amorphous gallium-zinc oxide (1:1 Ga:Zn), O atom (bonded to 4 Zn; 2.76 Å from the defect) at interstitial H (charge -1; as H on metal; nearest metals Zn at 1.7 Å, Zn at 1.8 Å, Ga at 2.5 Å, Zn at 3.1 Å and Ga at 3.3 Å)
functional: LAK on r²SCAN geometries
remark: such values missed their lab check; a learned potential made the glass; usually not the lowest form at this charge
quadrupole coupling C_Q of ¹⁷O: 1.04 MHz

non-crystalline InGaZnO4 formed by cooling at 3 kelvin per picosecond, O atom (bonded to 2 In, 1 Ga and 1 Zn; 2.87 Å from the defect) at an O vacancy holding one H (charge +1; as H on metal; the missing O was bonded to 2 In and 1 Zn; nearest metals Zn at 1.8 Å, In at 2.1 Å, In at 2.1 Å, Ga at 3.3 Å and Zn at 3.5 Å)
functional: LAK on r²SCAN geometries
remark: such values missed their lab check; a learned potential made the glass
quadrupole coupling C_Q of ¹⁷O: 2.66 MHz

amorphous In-Ga-Zn oxide (In:Ga:Zn = 5:1:6), O atom (bonded to 2 In and 2 Zn; 2.86 Å from the defect) at interstitial H (charge -1; as a hydroxyl; nearest metals In at 2.2 Å, Zn at 2.4 Å, Zn at 2.5 Å, In at 2.5 Å and In at 2.9 Å)
functional: DFT-r2SCAN
remark: such values missed their lab check; a learned potential made the glass; metals trap two of the electrons, and in HSE06 such forms are almost never as stable as charge +1; includes a lasting rearrangement of the glass
quadrupole coupling C_Q of ¹⁷O: 4.45 MHz
field-gradient asymmetry η: 0.84

amorphous oxide with a metal composition of In:Ga:Zn = 4:1:1, O atom (bonded to 3 In; 3.80 Å from the defect) at an O vacancy holding two H (charge +2; as one H on metal and a hydroxyl; the missing O was bonded to 4 In; nearest metals In at 2.1 Å, In at 2.2 Å, In at 2.3 Å, In at 2.7 Å and In at 3.6 Å)
functional: LAK on r²SCAN geometries
remark: such values missed their lab check; a learned potential made the glass; includes a lasting rearrangement of the glass
quadrupole coupling C_Q of ¹⁷O: 5.20 MHz

amorphous oxide with a metal composition of In:Ga:Zn = 1:1:2, O atom (bonded to 1 In and 3 Zn; 3.07 Å from the defect) at an O vacancy holding one H (charge +1; as H on metal; the missing O was bonded to 1 In and 3 Zn; nearest metals Zn at 1.8 Å, In at 2.1 Å, Zn at 2.3 Å, Zn at 2.5 Å and Zn at 3.6 Å)
functional: LAK on r²SCAN geometries
remark: such values missed their lab check; a learned potential made the glass
quadrupole coupling C_Q of ¹⁷O: 1.69 MHz

amorphous In-Ga-Zn oxide (In:Ga:Zn = 10:1:1), O atom (bonded to 3 In at 2.05 to 2.15 Å), defect-free, quenched sample 2
functional: HSE06 on r²SCAN geometries
remark: such values missed their lab check; a learned potential made the glass
quadrupole coupling C_Q of ¹⁷O: 5.16 MHz

In2O3 (amorphous), O atom (bonded to 4 In; 3.93 Å from the defect) at interstitial H (charge +1; as a hydroxyl; nearest metals In at 2.5 Å, In at 2.5 Å, In at 2.7 Å, In at 2.8 Å and In at 2.9 Å)
functional: HSE06 on r²SCAN geometries
remark: such values missed their lab check; a learned potential made the glass
quadrupole coupling C_Q of ¹⁷O: 1.83 MHz

amorphous oxide with a metal composition of In:Ga:Zn = 3:1:2, O atom (neighbours In at 2.08 Å (which has 5 O), In at 2.11 Å (4 O), In at 2.15 Å (5 O); 2.4 Å from the defect) at an O vacancy (charge 0; the missing O was bonded to 4 In; nearest metals In at 1.7 Å, In at 2.1 Å, In at 2.2 Å, In at 2.4 Å and Ga at 3.4 Å)
functional: DFT-r2SCAN
remark: such values missed their lab check; a learned potential made the glass; includes a lasting rearrangement of the glass
quadrupole coupling C_Q of ¹⁷O: 4.29 MHz
field-gradient asymmetry η: 0.11

amorphous oxide with a metal composition of In:Ga:Zn = 1:1:4, O atom (bonded to 2 In, 1 Ga and 1 Zn; 3.98 Å from the defect) at an O vacancy (charge 0; the missing O was bonded to 1 In and 3 Zn; nearest metals Zn at 1.5 Å, Zn at 1.7 Å, In at 1.9 Å, Zn at 2.5 Å and Zn at 3.6 Å)
functional: LAK on r²SCAN geometries
remark: such values missed their lab check; a learned potential made the glass
quadrupole coupling C_Q of ¹⁷O: -2.97 MHz

amorphous oxide with a metal composition of In:Ga:Zn = 4:2:3, O atom (bonded to 3 In and 1 Zn at 2.05 to 2.26 Å), undefected host, quenched structure no. 1
functional: HSE06 on r²SCAN geometries
remark: such values missed their lab check; a learned potential made the glass
quadrupole coupling C_Q of ¹⁷O: -2.56 MHz

amorphous oxide with a metal composition of In:Ga:Zn = 2:3:1, O atom (bonded to 2 In, 1 Ga and 1 Zn; 3.19 Å from the defect) at an O vacancy holding one H (charge +1; as H on metal; the missing O was bonded to 1 In and 2 Ga; nearest metals Ga at 2.0 Å, In at 2.0 Å, Ga at 2.4 Å, Ga at 3.5 Å and Zn at 3.5 Å)
functional: HSE06 on r²SCAN geometries
remark: such values missed their lab check; a learned potential made the glass
quadrupole coupling C_Q of ¹⁷O: -3.01 MHz

amorphous oxide with a metal composition of In:Ga:Zn = 2:1:2, O atom (bonded to 2 In and 2 Ga; 2.71 Å from the defect) at an O vacancy (charge 0; the missing O was bonded to 1 In and 2 Ga; nearest metals Ga at 1.2 Å, In at 1.9 Å, Ga at 2.1 Å, Ga at 3.3 Å and Zn at 3.4 Å)
functional: HSE06 on r²SCAN geometries
remark: such values missed their lab check; a learned potential made the glass; it may ionize in a larger cell
quadrupole coupling C_Q of ¹⁷O: -3.00 MHz

Ga2O3 (amorphous), O atom (bonded to 3 Ga; 3.85 Å from the defect) at interstitial H (charge -1; as a hydroxyl; nearest metals Ga at 2.6 Å, Ga at 2.6 Å, Ga at 2.8 Å, Ga at 2.8 Å and Ga at 2.9 Å)
functional: LAK on r²SCAN geometries
remark: such values missed their lab check; a learned potential made the glass; metals trap two of the electrons, and in HSE06 such forms are almost never as stable as charge +1
quadrupole coupling C_Q of ¹⁷O: 5.73 MHz

amorphous oxide with a metal composition of In:Ga:Zn = 2:1:3, O atom (bonded to 2 In and 1 Zn; 2.46 Å from the defect) at an O vacancy holding two H (charge +2; as one H on metal and a hydroxyl; the missing O was bonded to 1 In and 3 Zn; nearest metals Zn at 1.7 Å, Zn at 2.2 Å, Zn at 2.2 Å, In at 2.5 Å and Zn at 3.0 Å)
functional: LAK on r²SCAN geometries
remark: such values missed their lab check; a learned potential made the glass
quadrupole coupling C_Q of ¹⁷O: 5.12 MHz

amorphous indium-zinc oxide (2:1 In:Zn), O atom (bonded to 4 In at 2.18 to 2.30 Å), undefected host, quenched structure no. 1
functional: HSE06 on r²SCAN geometries
remark: such values missed their lab check; a learned potential made the glass
quadrupole coupling C_Q of ¹⁷O: -1.94 MHz

amorphous In-Ga-Zn oxide (In:Ga:Zn = 1:3:2), O atom (bonded to 2 Ga and 2 Zn; to 1 In and 2 Zn without the defect; 2.82 Å from the defect) at interstitial H (charge -1; as H on metal; nearest metals In at 1.8 Å, Zn at 2.2 Å, Zn at 2.9 Å, Zn at 2.9 Å and Ga at 3.1 Å)
functional: DFT-r2SCAN
remark: such values missed their lab check; a learned potential made the glass; usually not the lowest form at this charge; includes a lasting rearrangement of the glass
quadrupole coupling C_Q of ¹⁷O: -2.61 MHz
field-gradient asymmetry η: 0.48

amorphous indium-gallium oxide (1:1 In:Ga), O atom (bonded to 3 In; 3.11 Å from the defect) at interstitial H (charge -1; as a hydroxyl; nearest metals Ga at 2.6 Å, In at 2.6 Å, In at 2.6 Å, In at 2.7 Å and In at 3.2 Å)
functional: LAK on r²SCAN geometries
remark: such values missed their lab check; a learned potential made the glass; it may ionize in a larger cell; metals trap two of the electrons, and in HSE06 such forms are almost never as stable as charge +1; the sign means little, as η is near 1
quadrupole coupling C_Q of ¹⁷O: 3.25 MHz

amorphous oxide with a metal composition of In:Ga:Zn = 1:4:1, O atom (bonded to 1 In and 1 Ga at 1.80 to 2.03 Å), undefected host, quenched structure no. 2
functional: r²SCAN with semicore states
remark: such values missed their lab check; a learned potential made the glass
quadrupole coupling C_Q of ¹⁷O: 5.14 MHz

amorphous oxide with a metal composition of In:Ga:Zn = 2:1:1, O atom (bonded to 2 In and 1 Ga at 1.82 to 2.17 Å) (the lower in coupling of 2 such), undefected host, quenched structure no. 5
functional: DFT-r2SCAN
remark: such values missed their lab check; a learned potential made the glass
quadrupole coupling C_Q of ¹⁷O: 4.66 MHz
field-gradient asymmetry η: 0.47

amorphous oxide with a metal composition of In:Ga:Zn = 5:1:3, O atom (bonded to 1 In, 1 Ga and 2 Zn; 3.40 Å from the defect) at an O vacancy (charge +2; the missing O was bonded to 3 In and 1 Ga; nearest metals In at 2.3 Å, In at 2.3 Å, Ga at 2.5 Å, In at 2.6 Å and In at 3.4 Å)
functional: LAK on r²SCAN geometries
remark: such values missed their lab check; a learned potential made the glass
quadrupole coupling C_Q of ¹⁷O: 3.41 MHz

amorphous oxide with a metal composition of In:Ga:Zn = 1:3:6, O atom (bonded to 2 Ga and 2 Zn at 1.92 to 2.03 Å), undefected host, quenched structure no. 3
functional: r²SCAN with semicore states
remark: such values missed their lab check; a learned potential made the glass
quadrupole coupling C_Q of ¹⁷O: -1.96 MHz

amorphous indium-zinc oxide (1:3 In:Zn), O atom (bonded to 1 In and 3 Zn; to 1 In and 4 Zn without the defect; 3.80 Å from the defect) at interstitial H (charge -1; as H on metal; nearest metals Zn at 1.6 Å, Zn at 1.8 Å, In at 2.2 Å, Zn at 2.6 Å and Zn at 3.4 Å)
functional: HSE06 on r²SCAN geometries
remark: such values missed their lab check; a learned potential made the glass; usually not the lowest form at this charge; includes a lasting rearrangement of the glass
quadrupole coupling C_Q of ¹⁷O: 3.06 MHz

amorphous oxide with a metal composition of In:Ga:Zn = 1:2:1, O atom (neighbours Ga at 1.87 Å (which has 5 O), Zn at 1.97 Å (3 O), Zn at 2.04 Å (4 O), In at 2.40 Å (6 O); 2.4 Å from the defect) at an O vacancy (charge 0; the missing O was bonded to 1 Ga and 3 Zn; nearest metals Zn at 1.5 Å, Zn at 1.6 Å, Zn at 1.6 Å, Ga at 2.7 Å and In at 3.5 Å)
functional: LAK on r²SCAN geometries
remark: such values missed their lab check; a learned potential made the glass
quadrupole coupling C_Q of ¹⁷O: 2.81 MHz
field-gradient asymmetry η: 0.28

amorphous In-Ga-Zn oxide (In:Ga:Zn = 3:1:1), O atom (bonded to 4 In at 2.14 to 2.35 Å), defect-free, quenched sample 3
functional: r²SCAN with semicore states
remark: such values missed their lab check; a learned potential made the glass; the sign means little, as η is near 1
quadrupole coupling C_Q of ¹⁷O: -2.79 MHz

amorphous gallium-zinc oxide (5:1 Ga:Zn), O atom (bonded to 3 Ga and 1 Zn; 2.53 Å from the defect) at an O vacancy holding one H (charge +1; as H on metal; the missing O was bonded to 3 Ga; nearest metals Ga at 1.8 Å, Ga at 2.2 Å, Ga at 2.4 Å, Ga at 3.3 Å and Ga at 3.5 Å)
functional: HSE06 on r²SCAN geometries
remark: such values missed their lab check; a learned potential made the glass
quadrupole coupling C_Q of ¹⁷O: 4.36 MHz